DFT results

1. NiPt7Si8 (No. 6): HSE06 density of states within about 0.4 eV of the Fermi level 0.200 states/eV per atom